DFT results

CoSn [P6/mmm, #191], CoSn-type structure, in shear on (0001) along [-12-10], other stresses relaxed by r2SCAN (remark: this method missed its lab check; run without spin, though a magnetic state lies lower at the highest stress) => τ_ideal (true shear stress, first peak) 12.6 GPa, normalized ideal shear strength τ_max/G 0.157
RhSi (rhodium silicide) [P213, #198], B20 structure, in shear on (001) along [110], other stresses relaxed by r2SCAN => length of the most stretched Rh–Rh bond at 17.5% shear strain 3.190 angstrom, length of the most stretched Rh–Rh bond at 20.1% shear strain 3.269 angstrom, length of the most stretched Rh–Rh bond at 21% shear strain 3.306 angstrom, length of the most stretched Rh–Rh bond at 21.9% shear strain 3.355 angstrom, length of the most stretched Rh–Rh bond at 22.8% shear strain 3.407 angstrom, length of the most stretched Rh–Rh bond at 24.5% shear strain 3.527 angstrom
the aqueous cleavage of the Si-Si bond of SiH(OH)-SiH2 in the ring SiH(OH)(SiH2)5 (a cluster model of amorphous silicon) by water, 3 further explicit waters, in pure water, direct path with no adduct by ωB97M-V/SMD//B3LYP-D4 (remark: this method missed its lab check) => G(reactant complex) − G(separated reactants) at 25 °C 13.0 kJ mol⁻¹, free-energy barrier from the infinitely separated reactants to the first TS at 25 °C (Si–O bond formation, Si–Si bond rupture and H transfer) 88.5 kJ mol⁻¹, ΔG of the intermediate vs. separated reactants (bond broken, new group bound to the center, 25 °C) 75.2 kJ mol⁻¹, G(TS2, 2 H transfers) − G(separated reactants) at 25 °C 78.8 kJ mol⁻¹, ΔG of the product complex vs. separated reactants (25 °C) -76.5 kJ mol⁻¹
hydroxylated wurtzite ZnO(10-10), with 3.0 terminal OH, 3.0 bridging OH and 3.0 H2O per nm², etch step *Zn + *OH + HF(g) + H2O(g) → *Zn-F + H2O(g) + H2O(g) (HF turning OH into H2O, with H2O as the proton's relay), 1.34 nm² cell by transition-state theory on RPBE//r2SCAN+rVV10 (remark: not checked against measurements) => base-10 logarithm of the first-order rate constant in s⁻¹ for reaction of the adsorbed reactant at 25 °C 7.0, base-10 logarithm of the first-order rate constant in s⁻¹ for reaction of the adsorbed reactant at 250 °C 9.6, base-10 logarithm of the first-order rate constant in s⁻¹ for reaction of the adsorbed reactant at 600 °C 11.1